Simulation summary

Ge monovacancy near the interface between GeO₂ and Ge(001), 0.9 Å into the Ge from interface 1, at a site bonded to 2 Ge + 2 O by DFT (r2SCAN) (remark: one site in one model; one charge is only metastable; the defect moves or rebonds away from this site; includes a wider rearrangement of the stack; the carrier is trapped on other atoms nearby; not converged with the cell's size; the same calculation in HSE06 missed its lab check) → (0/-1) charge transition level above the Ge VBM 0.70 eV
bare RuAl(110), ordered monolayer of the carboxylic acid C19H38O2 (R-COOH → RCOO* + ½ H2, R = octadecyl), 3.19 molecules per nm², 2 per cell by BEEF-vdW on rev-vdW-DF2 geometries (remark: not checked against measurements; r2SCAN+rVV10's magnetism here may be an artefact) → SAM formation energy per molecule vs the unfunctionalized surface and gas-phase precursor (negative if exothermic) -2.13 eV, WF of the uncoated surface 4.91 eV
MoSi2 [I4/mmm], Ga migration by the vacancy mechanism, on Si's site, paired with a vacancy of Si by RPBE on r2SCAN geometries (remark: the same calculation in r2SCAN missed its lab check; may not be converged with the cell's size) → activation energy for diffusion with a frozen-in vacancy concentration 0.68 eV
IGZO, O PKA, layered, Ga/Zn-ordered structure, axes b < a < c, bonded to 1 Ga and 3 In, 182-atom cell at 0 K, kicked along [-1 0.76 0.51], 20° from pointing at a bonded neighbour, on a line that passes 0.8 Å from the In atom 2.1 Å ahead by r2SCAN molecular dynamics (remark: this method missed its lab check in oxides; may be off, as a trajectory didn't conserve energy well; may depend on the k-points and the cell's size; from the kinematics of one head-on collision with a free atom) → kinematic threshold energy Eth of incident Xe ions for any lasting lattice damage 73.3 eV, electron beam energy threshold for any lasting displacement damage 177 keV
a-InZnO (In:Zn = 5:1), In atom (bonded to 6 O at 2.11 to 2.28 Å), pristine, quenched model 6 by HSE06 on r2SCAN geometries (remark: such values missed their lab check, which had only other elements; a learned potential made the glass) → ¹¹⁵In nuclear quadrupole coupling constant (C_Q) 186 MHz
4H-silicon carbide, C antisite on the Si site neighboring Cl on the C site, 4H polytype, charge 0, spin 1/2, on the hexagonal site of C and the quasi-cubic site of Si, about Cs symmetry, nucleus: Si with 3 C at 1.83 Å, 1 Cl at 2.51 Å and 2 Si at 2.64 to 2.65 Å, with the most spin by DD-PBE0 on HSE06 geometries → atomic spin population (Voronoi partitioning) 0.314 electrons
gas-phase formation of Hf(CH₃O)₃(PH₂) and CH₃OH from Hf(CH₃O)₄ and PH₃ by protonolysis by ωB97M-V//ωB97X-D3(BJ) (remark: this method missed its lab check on transition metals' reaction enthalpies) → heat of reaction ΔH at 298 K 111.1 kJ/mol, ΔGr at 1 bar and 100 °C 100.0 kJ/mol, ΔGr at 1 bar and 200 °C 95.9 kJ/mol, ΔGr at 1 bar and 300 °C 91.6 kJ/mol, ΔGr at 1 bar and 400 °C 87.0 kJ/mol
the reaction CH3CH2OH* → CH3CHOH* + H* on Rh(111) precovered with 9.9 F per nm², 1.01 nm² cell by rev-vdW-DF2 → r(C···H) of the scissile bond in the transition structure 1.81 Å, ν‡ (magnitude of the imaginary frequency, fixed slab) 498 cm^-1, net QTAIM charge on the adsorbate in the transition state 0.49 e, ZPVE correction to the forward barrier height -0.16 eV